Computed values

Formula; Space group; System; Functional; Density of states within about 0.4 eV of the Fermi energy [states/eV per atom]
tetragonal Ag2 Ca1 Ga2; P4/nmm; neutral Ga vacancy (4-fold site), supercell size: 30 atoms; SOGGA; 0.467